| Formula | Case | Method | Remark | Energy of the reaction end point, taking the isolated charge-neutral passivated site plus H2O(g) as zero [eV] |
|---|---|---|---|---|
| Si dangling bond back-bonded to three Si atoms near the HfO2/Si(001) interface | 0.7 Å into the Si from interface 2, the lower (001) face of Si against HfO2, total charge 0, reaction: Si-H + H2O → Si-OH + H2 | HISS | one path at one site in one model; an end point may not be fully relaxed; the path dips below its end; not checked against measurements | -1.34 |